Calculated properties

a-SiO2 with 4.1 surface OH sites per nm², band of the C-C stretch of CH3 bonded to C (mixed with the rock of CH3 bonded to C; the higher in wavenumber of 2 such; 2 modes per cell) at the reacting site after the step O-H* + SiMe3(NEt2) → O-SiMe2(NEt2)* + CH4, cell area 1.5 nm² / r2SCAN+rVV10 (remark: not checked against measurements; one small patch, and a learned potential made the glass; the product may have lower forms) / surface-normal component of the infrared intensity per cell: 3.7 km/mol